Relaxed structures from a DFT study of an In vacancy near the interface of Al2O3 on In-terminated InP(001)

They can include metastable forms and reference structures, such as a clean host or a free molecule. Learned potentials proposed many of the starting structures, and made any amorphous part.

A periodic cell (Al58H2In55O98P48, charge +1), relaxed in r2SCAN:
261
Lattice="11.8136 0 0 0 11.8136 0 0.3338 0.4991 31.6408" pbc="T T T"
In 6.457 5.7 0.001
In 0.493 0.137 0.059
In 8.986 3.039 0.142
O 7.92 10.873 0.085
In 2.756 3.3 0.202
In 11.502 6.285 0.15
In 6.074 0.028 0.413
In 8.919 9.231 0.891
In 2.931 9.08 1.003
P 4.527 4.727 1.542
P 7.424 1.755 1.704
P 10.299 4.626 1.689
P 1.557 1.699 1.807
P 1.364 7.381 1.835
P 7.328 7.471 1.758
P 10.655 10.758 1.857
P 4.572 10.613 2.034
In 5.903 3.249 3.137
In 8.977 0.276 3.203
In 11.833 3.17 3.178
In 3.074 6.042 3.209
In 8.857 6.068 3.242
In 0.051 9.077 3.305
In 2.988 0.306 3.37
In 5.987 8.955 3.367
P 4.559 1.741 4.741
P 1.568 4.577 4.686
P 7.401 4.603 4.733
P 10.381 7.537 4.715
P 7.528 10.52 4.689
P 10.394 1.733 4.75
P 4.442 7.536 4.786
P 1.574 10.519 4.779
In 6.022 0.179 6.157
In 11.871 0.199 6.19
In 3.023 3.139 6.22
In 8.9 3.159 6.218
In 0.093 6.072 6.158
In 5.964 6.073 6.231
In 8.946 9.027 6.209
In 3.02 9.053 6.261
P 1.56 1.642 7.696
P 7.467 1.639 7.694
P 4.503 4.592 7.719
P 10.427 4.608 7.674
P 1.542 7.54 7.69
P 7.465 7.545 7.7
P 4.544 10.53 7.678
P 10.426 10.504 7.683
In 3.055 0.168 9.16
In 8.96 0.168 9.153
In 5.983 3.1 9.17
In 11.88 3.113 9.157
In 3.024 6.073 9.161
In 8.954 6.055 9.165
In 5.989 9.034 9.152
In 11.876 9.006 9.158
P 1.539 4.605 10.635
P 4.532 7.528 10.638
P 1.553 10.493 10.619
P 7.48 10.498 10.628
P 4.527 1.627 10.678
P 10.439 1.614 10.663
P 7.516 4.523 10.661
P 10.422 7.519 10.665
In 6.084 0.193 12.125
In 3.011 3.127 12.084
In 6.036 6.029 12.069
In 2.988 8.977 12.056
In 8.954 9.034 12.091
In 11.906 11.937 12.144
In 8.959 3.026 12.191
In 11.883 6.03 12.156
P 4.55 4.568 13.545
P 4.515 10.486 13.481
P 1.552 1.664 13.582
P 7.564 7.472 13.599
P 1.538 7.55 13.623
P 10.41 10.45 13.61
P 10.426 4.532 13.66
P 7.565 1.515 13.755
In 5.758 8.747 14.748
In 5.981 3.077 15.04
In 3.025 6.002 14.976
In 3.126 12.026 14.954
In 11.76 8.906 15.129
In 11.791 2.958 15.154
In 9.044 6.031 15.187
In 8.969 11.714 15.325
P 1.419 10.703 16.311
P 1.609 4.498 16.449
P 4.783 1.387 16.486
P 4.507 7.488 16.527
P 7.435 4.577 16.585
P 10.471 1.427 16.789
P 10.374 7.506 16.809
In 8.61 9.527 17.352
In 2.85 9.081 17.512
In 3.131 2.85 17.618
In 6.415 6.479 17.935
In 8.863 2.963 17.982
In 0.475 6.024 18.105
O 1.415 7.83 18.385
O 7.145 8.347 18.358
In 0.621 12.012 18.382
P 6.095 0.506 18.719
O 1.576 2.014 18.818
O 7.413 1.383 19.09
O 4.423 3.457 19.12
O 2.272 10.182 19.32
H 9.363 3.785 19.406
O 8.416 10.338 19.358
O 4.882 0.903 19.581
O 3.387 6.153 19.675
O 0.628 4.738 19.835
Al 0.997 8.719 19.831
O 6.087 5.932 19.945
Al 6.908 9.319 19.852
O 11.137 9.342 19.899
Al 4.585 4.962 19.965
O 5.179 9.69 20.04
Al 1.095 3.024 20.191
O 11.494 11.77 20.189
Al 9.944 10.749 20.28
Al 3.569 10.009 20.548
Al 4.472 2.426 20.705
O 11.979 7.277 20.804
Al 7.902 1.541 20.992
O 11.389 2.557 20.96
O 6.289 2.398 21.124
O 2.457 8.532 21.103
O 2.56 3.034 21.187
Al 3.114 6.893 21.188
O 9.445 0.584 21.262
Al 0.452 5.659 21.339
O 7.182 8.267 21.314
Al 6.182 6.795 21.54
Al 10.835 8.518 21.547
O 4.691 4.152 21.556
O 8.533 3.166 21.738
O 9.461 9.774 21.692
Al 11.312 0.883 21.787
Al 10.268 3.375 22.103
O 2.098 5.736 22.11
O 3.072 10.694 22.128
O 7.217 12.036 22.082
O 4.262 1.257 22.16
Al 6.745 3.781 22.183
O 4.541 6.991 22.192
O 10.892 5.04 22.301
O 1.187 0.99 22.513
Al 3.023 4.157 22.566
O 6.892 5.528 22.563
O 9.782 7.505 22.597
O 0.264 9.248 22.624
Al 8.361 8.679 22.68
Al 5.885 1.127 22.806
Al 2.046 9.34 22.771
Al 2.837 0.495 22.87
Al 8.88 11.548 22.966
O 10.759 11.584 23.235
O 10.934 2.389 23.412
O 6.415 2.73 23.582
Al 10.176 6.115 23.608
O 1.548 3.801 23.731
O 2.782 8.119 23.83
Al 0.976 2.113 23.931
O 4.098 4.784 23.881
O 8.423 10.068 23.894
Al 3.767 6.599 24.03
O 7.542 7.776 24.005
Al 11.673 10.329 24.027
O 8.729 1.177 24.099
Al 7.146 6.098 24.273
O 8.88 5.255 24.417
O 1.646 10.314 24.363
O 6.053 0.469 24.544
O 2.786 1.301 24.458
O 11.648 6.43 24.569
Al 7.24 1.772 24.8
Al 1.103 5.157 24.866
O 5.275 6.896 24.884
Al 10.217 1.652 25.043
Al 2.298 8.968 25.332
Al 8.098 9.003 25.309
O 12.016 1.425 25.362
Al 4.997 4.527 25.379
O 6.73 4.792 25.397
O 2.546 5.989 25.398
O 10.885 9.587 25.408
O 6.285 9.587 25.595
O 9.356 7.613 25.769
O 10.146 3.332 25.938
Al 8.462 4.157 25.868
Al 11.274 7.796 25.899
Al 3.643 1.394 26.023
Al 6.012 11.268 26.02
O 4.585 2.943 26.11
Al 5.343 8.196 26.103
O 7.752 2.532 26.24
O 9.662 0.484 26.432
O 0.977 4.292 26.426
O 3.651 8.739 26.41
O 1.144 8.313 26.452
O 4.498 11.805 26.705
O 8.516 9.748 26.92
Al 10.186 10.547 26.901
Al 0.695 0.972 26.959
O 4.46 5.307 26.993
Al 2.574 5.079 27.136
Al 11.35 3.594 27.219
O 11.026 6.517 27.182
Al 9.263 6.646 27.242
O 11.996 11.177 27.229
O 2.339 1.433 27.259
O 6.521 7.458 27.257
O 8.599 5.042 27.429
O 6.875 12.106 27.364
Al 8.375 1.296 27.559
Al 2.54 8.062 27.799
Al 4.777 3.625 27.882
O 11.488 1.991 28.008
O 1.88 6.397 28.121
O 3.029 3.771 28.339
Al 5.521 6.31 28.269
Al 7.612 8.858 28.271
O 10.762 9.422 28.411
Al 12.03 6.12 28.542
Al 5.347 12.142 28.518
O 4.844 2.05 28.603
O 6.125 4.608 28.634
O 4.115 7.514 28.56
O 6.033 9.682 28.62
O 8.799 7.472 28.669
O 8.551 2.662 28.751
O 11.627 4.417 28.805
Al 0.365 10.36 28.761
Al 3.023 1.898 28.905
Al 7.857 4.238 28.9
O 1.952 9.511 28.873
O 9.198 12.097 28.973
O 3.645 11.925 29.307
Al 10.629 1.222 29.392
Al 5.138 8.54 29.578
Al 9.981 8.393 29.678
O 11.435 7.102 29.794
O 8.436 9.539 29.776
O 6.101 7.084 29.929
O 11.762 11.708 29.886
Al 2.987 10.495 29.976
Al 8.037 11.216 29.977
O 6.432 12.023 29.995
O 1.712 2.142 30.118
Al 0.546 3.487 30.157
O 8.109 4.817 30.605
O 10.892 2.472 30.708
O 4.138 9.363 30.715
H 4.275 3.012 30.833
O 1.265 4.731 31.179
O 10.367 8.441 31.426
O 2.101 10.841 31.444

A periodic cell (Al58H2In55O98P48, charge +1), relaxed in r2SCAN:
261
Lattice="11.8136 0 0 0 11.8136 0 0.3338 0.4991 31.6408" pbc="T T T"
In 6.472 5.755 0
In 0.525 0.152 0.081
In 8.992 3.083 0.143
O 7.907 10.87 0.13
In 2.77 3.353 0.222
In 11.514 6.328 0.162
In 6.08 0.066 0.449
In 8.955 9.261 0.929
In 2.958 9.109 1.016
P 4.534 4.804 1.53
P 7.421 1.821 1.696
P 10.295 4.683 1.687
P 1.562 1.756 1.815
P 1.365 7.437 1.842
P 7.329 7.527 1.758
P 10.668 10.827 1.857
P 4.556 10.679 2.049
In 5.912 3.335 3.125
In 8.989 0.363 3.183
In 11.844 3.247 3.168
In 3.089 6.116 3.202
In 8.867 6.141 3.24
In 0.073 9.158 3.302
In 2.992 0.391 3.387
In 6.001 9.036 3.358
P 4.564 1.849 4.73
P 10.389 1.83 4.729
P 1.571 4.672 4.666
P 7.396 4.699 4.725
P 10.379 7.64 4.696
P 7.534 10.625 4.657
P 4.441 7.634 4.764
P 1.567 10.616 4.782
In 6.04 0.295 6.125
In 0.111 6.191 6.124
In 11.86 0.312 6.174
In 3.037 3.265 6.204
In 8.911 3.268 6.196
In 5.971 6.194 6.211
In 3.032 9.159 6.242
In 8.959 9.158 6.181
P 1.556 1.772 7.648
P 10.434 4.743 7.623
P 4.551 10.66 7.628
P 7.468 1.763 7.664
P 4.491 4.747 7.701
P 1.537 7.669 7.663
P 7.455 7.704 7.656
P 10.41 10.64 7.674
In 3.054 0.299 9.093
In 8.94 0.306 9.148
In 5.993 3.253 9.113
In 11.901 3.268 9.099
In 8.98 6.236 9.081
In 5.992 9.194 9.125
In 11.893 9.161 9.129
In 3.028 6.244 9.156
P 7.504 4.747 10.544
P 4.507 1.787 10.585
P 10.461 1.777 10.597
P 1.544 4.752 10.602
P 10.429 7.68 10.611
P 4.487 7.762 10.626
P 1.583 10.643 10.572
P 7.44 10.665 10.63
In 2.995 3.231 12.026
In 9.012 3.308 12.01
In 6.044 6.27 11.962
In 8.933 9.165 12.043
In 0.149 0.303 12.066
In 5.945 0.329 12.09
In 11.913 6.22 12.101
In 3.011 9.238 12.14
P 4.527 4.771 13.412
P 7.553 1.793 13.488
P 7.466 7.683 13.526
P 10.462 10.612 13.465
P 1.562 1.815 13.572
P 10.429 4.744 13.596
P 1.556 7.707 13.601
P 4.431 10.775 13.636
In 6.294 3.572 14.673
In 6.082 9.321 14.922
In 3.104 6.208 14.954
In 9.055 6.345 15.033
In 9.004 12.047 14.951
In 11.876 3.247 15.077
In 11.719 9.057 15.055
In 3.073 0.52 15.213
P 1.358 10.765 16.344
P 1.966 4.424 16.38
P 4.595 7.722 16.391
P 7.322 10.92 16.379
P 7.508 4.757 16.528
P 10.504 1.637 16.58
P 10.528 7.527 16.708
In 8.786 9.189 17.39
In 3.247 2.346 17.481
In 2.853 9.142 17.472
In 8.829 2.992 17.788
In 6.237 6.499 17.89
In 0.346 0.317 18.249
In 1.484 5.732 18.381
O 1.492 7.769 18.352
O 7.258 8.134 18.515
O 1.545 1.942 18.777
P 5.702 11.788 18.953
O 4.359 3.126 19.111
O 8.633 10.165 19.317
O 7.02 0.608 19.446
O 2.531 10.048 19.351
H 8.557 3.008 19.478
O 3.274 5.871 19.648
Al 1.095 8.598 19.844
O 4.381 0.491 19.927
O 0.665 4.546 19.907
Al 4.549 4.677 19.908
O 5.956 5.781 19.88
Al 7.197 9.236 19.882
O 5.594 10.249 19.855
O 11.307 9.293 19.996
Al 1.089 2.84 20.226
O 11.462 11.756 20.153
Al 10.036 10.614 20.327
Al 3.776 10.647 20.422
Al 4.322 2.202 20.84
O 11.915 7.081 20.771
Al 7.768 1.272 21.022
O 11.35 2.438 20.989
O 2.345 8.28 21.114
O 6.181 2.209 21.175
Al 3.067 6.717 21.188
O 9.38 0.411 21.317
O 2.527 2.829 21.251
O 7.105 8.17 21.336
Al 0.391 5.499 21.373
O 4.612 3.999 21.54
Al 6.149 6.636 21.485
Al 10.88 8.349 21.558
O 9.469 9.542 21.636
Al 11.29 0.775 21.824
O 8.469 2.988 21.753
Al 10.203 3.225 22.136
O 2.064 5.569 22.12
O 4.517 6.841 22.129
O 3.12 10.587 22.072
Al 6.737 3.612 22.193
O 10.841 4.881 22.337
O 7.163 11.908 22.271
O 4.184 1.141 22.415
O 6.867 5.389 22.53
O 1.166 0.849 22.591
Al 2.991 4.016 22.604
O 9.783 7.357 22.618
Al 2.096 9.183 22.648
Al 8.382 8.543 22.692
O 0.288 9.077 22.686
Al 5.832 1.022 22.96
Al 8.858 11.488 23.051
Al 2.762 12.064 23.088
O 10.748 11.443 23.209
O 10.904 2.264 23.445
O 6.413 2.64 23.641
Al 10.168 5.99 23.637
O 1.534 3.686 23.775
O 2.819 8.044 23.808
O 4.092 4.683 23.883
O 8.465 9.949 23.883
Al 0.957 2.006 23.982
Al 3.75 6.499 24.027
O 7.535 7.677 24.019
Al 11.718 10.237 24.001
O 8.731 1.092 24.192
Al 7.119 5.999 24.251
O 1.745 10.314 24.257
O 8.847 5.164 24.428
O 2.712 1.185 24.605
O 11.645 6.322 24.581
O 6.038 0.418 24.689
Al 7.241 1.705 24.882
Al 1.101 5.064 24.889
O 5.266 6.822 24.851
Al 10.2 1.621 25.131
Al 2.345 8.942 25.271
Al 8.105 8.928 25.31
O 11.984 1.39 25.428
Al 4.978 4.454 25.399
O 6.707 4.727 25.415
O 2.545 5.91 25.39
O 10.934 9.552 25.415
O 6.299 9.54 25.592
O 9.382 7.569 25.756
Al 8.444 4.122 25.907
Al 11.3 7.746 25.876
O 10.144 3.313 25.978
Al 3.636 1.334 26.118
Al 5.357 8.134 26.06
Al 6.022 11.191 26.141
O 4.569 2.891 26.16
O 7.76 2.498 26.3
O 1.181 8.287 26.388
O 3.677 8.71 26.373
O 9.663 0.454 26.516
O 0.982 4.245 26.468
O 4.501 11.751 26.813
O 8.528 9.71 26.906
Al 10.21 10.507 26.902
Al 0.697 0.956 27.019
O 4.454 5.276 27
Al 2.571 5.05 27.161
O 11.044 6.512 27.195
Al 9.278 6.635 27.25
O 6.524 7.424 27.238
O 12.019 11.149 27.239
O 2.335 1.411 27.348
Al 11.345 3.576 27.264
O 8.596 5.04 27.444
O 6.888 12.079 27.447
Al 8.376 1.282 27.641
Al 2.55 8.056 27.768
Al 4.774 3.612 27.921
O 11.482 1.98 28.055
O 1.879 6.396 28.112
Al 5.519 6.302 28.268
Al 7.612 8.85 28.271
O 3.032 3.767 28.386
O 10.76 9.426 28.426
O 4.114 7.507 28.546
Al 12.037 6.121 28.566
O 6.027 9.673 28.592
Al 5.338 12.132 28.582
O 4.848 2.044 28.655
O 6.119 4.607 28.656
O 8.805 7.472 28.669
O 8.537 2.678 28.8
O 11.624 4.42 28.836
Al 0.371 10.353 28.781
Al 7.852 4.256 28.925
O 1.961 9.5 28.861
Al 3.027 1.899 28.975
O 9.19 12.122 29.065
Al 10.641 1.217 29.45
O 3.641 11.933 29.383
Al 5.13 8.542 29.562
Al 9.974 8.402 29.689
O 11.432 7.114 29.804
O 8.422 9.537 29.777
O 6.109 7.1 29.911
O 11.784 11.706 29.903
Al 2.977 10.48 29.989
Al 8.027 11.208 30.026
O 6.417 11.997 30.048
O 1.707 2.154 30.168
Al 0.548 3.504 30.197
O 8.117 4.866 30.612
O 10.899 2.488 30.746
O 4.14 9.355 30.716
H 4.274 3.037 30.855
O 1.274 4.768 31.187
O 10.38 8.481 31.429
O 2.082 10.819 31.453

A periodic cell (Al58H2In55O98P48, charge +1), relaxed in r2SCAN:
261
Lattice="11.8136 0 0 0 11.8136 0 0.3338 0.4991 31.6408" pbc="T T T"
In 0.536 0.13 0.086
In 8.985 3.053 0.14
O 7.911 10.838 0.131
In 2.775 3.327 0.227
In 11.504 6.303 0.166
In 6.08 0.026 0.451
In 8.95 9.231 0.945
In 2.961 9.066 1.004
P 4.538 4.766 1.544
P 7.429 1.775 1.705
P 10.298 4.641 1.69
P 1.571 1.721 1.822
P 1.37 7.397 1.845
P 7.329 7.487 1.772
P 10.675 10.784 1.871
P 4.564 10.625 2.051
In 5.914 3.282 3.135
In 8.989 0.308 3.206
In 11.84 3.199 3.18
In 3.082 6.067 3.221
In 8.865 6.087 3.248
In 0.075 9.106 3.317
In 2.994 0.333 3.386
In 5.998 8.984 3.378
P 4.565 1.782 4.737
P 1.569 4.611 4.689
P 7.403 4.637 4.736
P 10.386 7.574 4.708
P 7.535 10.56 4.689
P 10.397 1.772 4.75
P 4.447 7.573 4.79
P 1.579 10.558 4.793
In 6.029 0.226 6.153
In 11.873 0.248 6.191
In 3.031 3.182 6.22
In 8.908 3.203 6.218
In 0.1 6.12 6.157
In 5.974 6.117 6.231
In 8.96 9.071 6.206
In 3.036 9.1 6.266
P 1.559 1.696 7.691
P 7.462 1.695 7.685
P 4.505 4.646 7.71
P 10.428 4.664 7.666
P 1.547 7.596 7.68
P 7.472 7.599 7.692
P 4.549 10.589 7.676
P 10.426 10.559 7.678
In 8.95 0.224 9.139
In 11.887 3.181 9.149
In 3.031 6.136 9.149
In 6.003 9.095 9.144
In 11.898 9.079 9.147
In 3.054 0.229 9.156
In 5.988 3.164 9.164
In 8.961 6.116 9.161
P 10.42 1.69 10.628
P 1.543 4.681 10.62
P 4.535 7.599 10.616
P 10.445 7.59 10.637
P 1.563 10.562 10.626
P 7.48 10.565 10.624
P 4.516 1.706 10.661
P 7.504 4.604 10.653
In 11.887 0.218 12.107
In 6.05 0.257 12.1
In 3.02 3.219 12.078
In 6.024 6.114 12.068
In 11.915 6.132 12.143
In 3.016 9.045 12.059
In 8.985 9.102 12.06
In 8.956 3.107 12.165
P 1.504 1.778 13.535
P 4.5 10.572 13.492
P 10.421 4.641 13.607
P 4.53 4.676 13.553
P 1.578 7.626 13.634
P 7.581 7.556 13.555
P 10.438 10.52 13.58
P 7.515 1.623 13.702
In 5.886 8.933 14.761
In 3.076 0.357 14.909
In 5.888 3.119 15.041
In 11.86 3.186 15.114
In 3.027 6.081 15.052
In 9.071 6.143 15.145
In 11.819 9.01 15.125
In 8.851 11.749 15.177
P 1.449 10.783 16.353
P 4.716 1.421 16.45
P 7.437 4.686 16.534
P 4.652 7.584 16.506
P 10.371 1.578 16.574
P 1.561 4.684 16.601
P 10.428 7.588 16.759
In 8.623 9.486 17.156
In 3.017 9.189 17.431
In 3.079 2.878 17.585
In 8.782 3.015 17.859
In 6.472 6.535 18.009
In 0.309 0.469 18.127
O 1.511 8.016 18.346
In 0.47 6.223 18.42
O 7.43 8.276 18.523
O 1.53 2.009 18.77
P 5.978 11.701 18.985
O 8.801 10.381 19.051
O 4.388 3.249 19.174
O 7.204 0.759 19.396
O 2.831 10.094 19.382
H 8.8 3.132 19.564
O 3.308 5.964 19.646
O 4.6 0.502 19.806
Al 1.358 9.031 19.753
O 0.607 4.566 19.858
O 6.02 5.809 19.932
Al 4.538 4.797 19.954
Al 7.611 9.262 20.012
O 11.478 9.398 20.081
O 5.909 10.335 20.072
O 11.521 11.842 20.064
Al 1.081 2.902 20.216
Al 10.121 10.687 20.211
Al 4.043 10.727 20.502
O 11.617 6.904 20.554
Al 4.38 2.258 20.769
Al 7.831 1.35 21.021
O 11.364 2.468 21.024
Al 3.001 6.748 21.14
O 2.188 8.277 21.122
O 6.207 2.235 21.177
O 2.541 2.871 21.229
O 9.238 9.375 21.229
O 9.425 0.39 21.284
Al 0.336 5.46 21.349
O 7.092 8.117 21.355
Al 10.894 8.295 21.429
Al 6.099 6.658 21.528
O 4.652 4.032 21.575
Al 11.326 0.784 21.779
O 8.479 3 21.791
O 1.997 5.595 22.096
O 4.446 6.865 22.138
O 3.162 10.564 22.067
Al 10.21 3.232 22.179
Al 6.68 3.66 22.197
O 4.211 1.102 22.305
O 7.217 11.976 22.263
O 10.829 4.884 22.397
O 1.184 0.851 22.567
Al 2.983 4.052 22.58
O 6.841 5.42 22.571
O 9.819 7.408 22.62
Al 8.368 8.489 22.646
O 12.038 9.004 22.677
Al 2.055 9.182 22.655
Al 5.85 1.062 22.915
Al 8.871 11.543 23.036
Al 2.789 12.076 23.033
O 10.758 11.391 23.112
O 10.915 2.245 23.465
O 6.398 2.666 23.643
Al 10.167 6.032 23.662
O 1.542 3.688 23.769
O 2.8 8.053 23.804
O 8.546 9.927 23.758
O 4.075 4.704 23.884
Al 0.971 2.002 23.967
Al 3.755 6.525 24.008
O 7.562 7.688 24.029
Al 11.681 10.19 23.967
O 8.754 1.093 24.211
O 1.698 10.292 24.221
Al 7.107 6.02 24.278
O 8.847 5.193 24.449
O 2.755 1.175 24.561
O 11.656 6.341 24.594
O 6.046 0.43 24.654
O 5.279 6.852 24.829
Al 7.245 1.721 24.867
Al 1.111 5.075 24.878
Al 10.221 1.64 25.154
Al 8.159 8.949 25.264
Al 2.343 8.954 25.263
O 12.011 1.381 25.422
Al 4.974 4.447 25.384
O 6.702 4.735 25.428
O 2.546 5.931 25.389
O 10.931 9.563 25.418
O 6.34 9.562 25.552
O 9.412 7.574 25.742
Al 8.447 4.133 25.908
Al 11.32 7.75 25.881
O 10.157 3.323 25.986
Al 5.378 8.166 26.036
Al 3.652 1.328 26.094
O 4.577 2.886 26.147
Al 6.038 11.207 26.113
O 7.773 2.503 26.287
O 1.192 8.305 26.396
O 3.692 8.733 26.352
O 9.687 0.465 26.526
O 0.994 4.251 26.46
O 4.517 11.751 26.793
O 8.55 9.723 26.873
Al 10.231 10.516 26.907
Al 0.715 0.954 27.017
O 4.46 5.275 26.983
Al 2.58 5.058 27.15
O 11.058 6.516 27.201
Al 9.294 6.637 27.236
O 6.534 7.437 27.216
O 12.035 11.15 27.247
O 2.355 1.408 27.328
Al 11.366 3.583 27.266
O 8.603 5.046 27.445
O 6.902 12.085 27.428
Al 8.386 1.289 27.638
Al 2.566 8.062 27.755
Al 4.783 3.612 27.908
O 11.503 1.981 28.054
O 1.894 6.402 28.109
Al 5.53 6.306 28.242
Al 7.626 8.859 28.239
O 3.042 3.767 28.375
O 10.773 9.425 28.426
O 4.131 7.513 28.524
O 4.862 2.043 28.642
O 6.124 4.612 28.642
Al 12.054 6.124 28.569
O 8.813 7.479 28.648
O 6.036 9.678 28.567
Al 5.354 12.129 28.57
O 8.534 2.682 28.794
O 11.643 4.422 28.839
Al 0.388 10.344 28.783
Al 7.854 4.26 28.923
O 1.98 9.498 28.859
Al 3.042 1.898 28.962
O 9.202 12.128 29.066
Al 10.663 1.209 29.446
O 3.656 11.93 29.371
Al 5.15 8.542 29.544
Al 9.976 8.398 29.683
O 11.447 7.116 29.807
O 8.43 9.539 29.75
O 6.119 7.095 29.899
O 11.797 11.695 29.908
Al 2.998 10.477 29.984
Al 8.042 11.206 30.023
O 6.431 11.992 30.041
O 1.719 2.144 30.159
Al 0.559 3.493 30.196
O 8.114 4.852 30.617
O 10.907 2.478 30.741
O 4.162 9.35 30.705
H 4.278 3.02 30.851
O 1.283 4.749 31.197
O 10.356 8.449 31.43
O 2.101 10.803 31.45
In 6.794 6.239 31.636
